Task: estimate the r2SCAN+rVV10//rev-vdW-DF2 result for the elementary step AlH3(N(CH3)3)(ads) → AlH3(ads) + N(CH3)3(ads) on Mo(110) bearing an I precoverage of 5.3 nm⁻² (supercell area of 1.12 nm²) (remark: the same calculation in rev-vdW-DF2 missed its lab check on clean surfaces' barriers; it may split as it lands; the layer rearranges into a higher form than its reference, and a lower one may exist; no saddle, and the path may rise further).
Answer: top of the proposed energy profile, referenced to the adsorbed reactant 1.78 eV

Q: What does optB88-vdW//rev-vdW-DF2 give for the decomposition of adsorbed SiH2F2 to adsorbed SiH2F and adsorbed F on silicon-terminated HfSi(210) (indexed with b < c < a) (remark: the same calculation in rev-vdW-DF2 missed its lab check; no saddle, as the path falls straight to the products)?
A: The top of the proposed energy profile, referenced to the adsorbed reactant is 0.16 eV and the E_max(proposed path) − E(gas-phase reactant) is -1.14 eV.

Task: estimate the optB88-vdW//rev-vdW-DF2 result for the dissociation of adsorbed Ta(CH3O)5(NH2) to adsorbed Ta(CH3O)4(NH2) and CH3O on N-terminated ε-TaN(10-11) (remark: the same calculation in rev-vdW-DF2 missed its lab check; an earlier saddle may be higher; no saddle was found on the path).
Answer: top of the proposed energy profile, referenced to the adsorbed reactant 0.05 eV

Q: What does optB88-vdW//rev-vdW-DF2 give for the elementary step Ir(CH2CHCH2)(CO)3* → Ir(CO)3* + CH2CHCH2* over Ir(111) in the presence of 5.6 preadsorbed NH species per nm² (supercell area of 1.61 nm²) (remark: the same calculation in rev-vdW-DF2 missed its lab check on clean surfaces' barriers; a bond is so stretched that an adsorbate may be little more than its pieces; a ligand is bound by another atom than usual; the layer rearranges into a higher form than its reference, and a lower one may exist; an adsorbed state may be short-lived; the layer has a lower arrangement that the search missed; the barrier may be far too high, as the path may not begin at the reactant's lowest pose; the search may have missed a lower arrangement of the layer; the barrier may be far too high, as the top wasn't joined to the reactant; no saddle, as the path falls straight to the products)?
A: The top of the proposed energy profile, referenced to the adsorbed reactant is 1.00 eV.